DFT results

Li2MgGeS4 [I-4]; DFT-PBEsol; low-frequency dielectric constant 7
MgYPdRh [F-43m], on the lattice of MgYPdAg; DFT-PBEsol; electron-phonon coupling constant λ 0.281; electronic mean free path at T = 300 K 8.836 nm
In3Al2AsSb4 [R3m]; DFT (LDA); mean atomic volume 30 Å³/atom
BaCd2N2 [P-3m1]; DFT-HSE06 (remark: without LO-TO splitting); highest optical phonon frequency at Γ 375 1/cm